First-principles data

According to HSE06, O3-NaCoO2 (+2.4% uniaxial deformation along [1-100]) has a theoretical smallest direct gap of 4.183 eV.
According to rev-vdW-DF2, Cd2Ga2O5 (P-3m1) has a lattice constant a of 3.119 Å, a lattice constant c of 12.69 Å, a density of 6.904 g/cm³, a mean distance to the nearest neighbour of 2.133 Å, a shortest distance from Ga to its first shell of neighbours of 1.929 Å and a longest distance from Ga to its first shell of neighbours of 1.929 Å.
According to PBEsol, Re2N3F3 (No. 5) (-0.75% uniaxial deformation along [001]) has a longest distance from F to its first shell of neighbours of 2.069 Å and a mean transverse strain of 0.209 %.
At the LDA (VWN) level, LaCuOSe (P4/nmm) (-1.5% biaxial strain in the (110) plane) shows an electron effective mass of 0.55 m_e.
According to B3LYP, MgHfO3 (P4mm) (on the lattice of MgTiO3) has a theoretical smallest direct gap of 4.552 eV.
At the PBEsol level, double perovskite Cs2NaInCl6 ((001) plane strained biaxially by -0.8%) (remark: doubtful) shows a hole mass (harmonic mean over directions) of 1.549 m_e.
According to PET-OMat-S (machine-learned potential), GeSi7 (Pm) (+3% shear strain between [010] and [100]) has a lowest optical phonon at the zone centre (negative if imaginary) of 86.06 cm⁻¹.
At the PET-OMat-S (machine-learned potential) level, Ge3Sn3N8 (Pm) shows a volume of 15 Å³/atom.
At the SCAN level, W3Ta5 (No. 10) (lattice fixed to that of W3Mo5) shows a density of states within about 0.2 eV of the Fermi level of 0.710 states/eV per atom.
At the rev-vdW-DF2 level, Ge4STe3 (No. 6) ((001) plane strained biaxially by +0.75%) shows a volume of 27 Å³/atom.
At the PBEsol+D3(BJ) level, SnSiGe2O8 (P2/m) (+2.25% shear strain between [001] and [010]) shows a theoretical band gap of 1.4 eV.
According to LDA, a two-dimensional (2D) nanosheet of PbCl2 has an electron affinity of 4.5 eV.